Simulation summary

When rock salt GaN with Sr on 4.17% of the cation sites and Zr on 4.17% of the cation sites (stress-free, one quasi-random Ga44Sr2Zr2N48 cell) is calculated with r²SCAN+rVV10, the effective coordination number of Ga is 5.7, the mean bond length of Ga is 2.112 Å, the effective coordination number of Zr is 6.0, the mean bond length of Zr is 2.201 Å, the effective coordination number of Sr is 6.0 and the mean bond length of Sr is 2.387 Å.
We ran r²SCAN+rVV10 on B1-phase GaN with Li occupying 12.5% and Ti occupying 25% of cation sites (fully relaxed Ga30Ti12Li6N48 supercell, one special quasi-random structure) and found that its effective coordination number of Ga is 5.7, its mean bond length of Ga is 2.090 Å, its effective coordination number of Li is 5.9, its mean bond length of Li is 2.193 Å, its effective coordination number of Ti is 5.6 and its mean bond length of Ti is 2.061 Å.
We ran r²SCAN+rVV10 on tetragonal Hf0.5Zr0.5O2:Ga,P (P42/nmc, 3.12% Ga and 3.12% P relative to all cations) (fully relaxed Hf15Zr15GaPO64 supercell, one special quasi-random structure) (remark: the tetragonal cell is distorted, and is tetragonal only on average) and found that its effective coordination number of Ga is 4.7, its mean bond length of Ga is 1.954 Å, its effective coordination number of Hf is 6.4, its mean bond length of Hf is 2.125 Å, its effective coordination number of Zr is 6.6 and its mean bond length of Zr is 2.142 Å.
We ran r²SCAN+rVV10 on wurtzite GaN with 12.5% Mg and 12.5% Sn on the cation sublattice (fully relaxed Ga36Mg6Sn6N48 supercell, one special quasi-random structure) and found that its effective coordination number of Ga is 3.9, its mean bond length of Ga is 1.951 Å, its effective coordination number of Sn is 4.0, its mean bond length of Sn is 2.052 Å, its effective coordination number of Mg is 4.0 and its mean bond length of Mg is 2.051 Å.
When B1-phase GaN with Mg occupying 25% and Mo occupying 8.33% of cation sites (fully relaxed Ga32Mg12Mo4N48 supercell, one special quasi-random structure) is calculated with r²SCAN+rVV10, the effective coordination number of Ga is 5.7, the mean bond length of Ga is 2.102 Å, the effective coordination number of Mg is 5.9, the mean bond length of Mg is 2.185 Å, the effective coordination number of Mo is 4.5 and the mean bond length of Mo is 1.957 Å.
When ZB GaN containing 12.5% lithium and 12.5% tantalum (cation basis) (fully relaxed Ga36Li6Ta6N48 supercell, one special quasi-random structure) is calculated with r²SCAN+rVV10, the effective coordination number of Ga is 3.8, the mean bond length of Ga is 1.942 Å, the effective coordination number of Ta is 3.9, the mean bond length of Ta is 1.938 Å, the effective coordination number of Li is 3.8 and the mean bond length of Li is 2.036 Å.
When (Mg, Ge) co-doped layered hexagonal GaN with 8.33% Mg and 8.33% Ge on the cation sites, layers held flat (fully relaxed Ga40Mg4Ge4N48 supercell, one special quasi-random structure) is calculated with r²SCAN+rVV10, the effective coordination number of Ga is 3.7, the mean bond length of Ga is 1.950 Å, the effective coordination number of Mg is 4.1, the mean bond length of Mg is 2.062 Å, the effective coordination number of Ge is 4.1 and the mean bond length of Ge is 1.914 Å.